DFT (r2SCAN) gives Se on As's site at the As core of the 30° Shockley partial in GaAs in F-43m (Burgers vector 1/6⟨112⟩, line along ⟨110⟩, glide plane (111), core structure: glide set, with its core atoms paired along the line, one defect per 16.0 Å of line) a nearest-neighbor distance of Se in bulk, q = +1 of 2.56 Å and a net charge on the selenium atom from Löwdin population analysis, for the bulk defect with total charge +1 of 0.00 e.

DFT (r2SCAN) gives Se replacing N at a mixed edge–screw threading dislocation with an a+c Burgers vector in AlN in P63mc, No. 186 (slip vector 1/3⟨11-23⟩, slip plane (1-100), line sense [0001], minimum-energy core found, single defect in a cell 10.0 Å long along the line) a nearest-neighbor distance of Se in bulk, q = +1 of 2.28 Å and a net charge on the selenium atom from Löwdin population analysis, for the bulk defect with total charge +1 of -0.15 e.